amorphous Si73Ca27 oxide was studied in r2SCAN+rVV10 (remark: a learned potential made the glass), where its density (d) equals 2.593 g/cm³, its Young modulus equals 70.537 GPa, its mean coordination of the cations equals 4.527, its average bond length equals 1.895 angstrom and its ΔEf equals -3.074 eV per atom.
amorphous 81SiO2·19B2O3 was studied in r2SCAN with HSE06's shift (remark: a learned potential made the glass), where its theoretical Tauc-plot optical bandgap equals 8.263 eV and its refractive index at 633 nm equals 1.460.
Within r2SCAN+rVV10, amorphous (Al2O3)0.905(HfO2)0.095 (remark: a learned potential made the glass; this method failed its lab check; its conductivities tend to be low) is found to have a harmonic (Allen-Feldman) thermal conductivity at 600 K of 1.83 W/(m·K).
Within r2SCAN with HSE06's shift, amorphous 38.9Al2O3·34.7CaO·26.4GeO2 (remark: a learned potential made the glass) is found to have a theoretical Tauc-plot optical bandgap of 5.177 eV and a refractive index at 633 nm of 1.693.